{"formula": "rhombohedral Ba6SnNb4O18", "sg": "#166", "case": "point defect Nb_Sn", "xc": "hybrid DFT (HSE06)", "transition level above valence band (+1/0) [eV]": 3.82, "transition level below conduction band (+1/0) [eV]": 0.95, "transition level above valence band (0/-1) [eV]": 3.95, "transition level below conduction band (0/-1) [eV]": 0.82}
{"formula": "monoclinic BaSe2", "sg": "#15", "case": "point defect Sb_Se", "xc": "r²SCAN+rVV10 with HSE06 band edges", "transition level above valence band (+1/-1) [eV]": 0.73, "transition level below conduction band (+1/-1) [eV]": 0.91}